First-principles data

## Pb4SnSe2Te3 (space group Cm), neutral Te vacancy (next to 5 Pb and 1 Sn), 30-atom cell
r²SCAN results
mean radial displacement of the defect's first coordination shell (positive outward): -0.122 Å
largest host-atom relaxation distance: 0.371 Å

## KAg2SbSe4 (space group I-42m), neutral Se vacancy, 32-atom cell
r²SCAN results
mean radial displacement of the defect's first coordination shell (positive outward): 0.163 Å
largest host-atom relaxation distance: 0.582 Å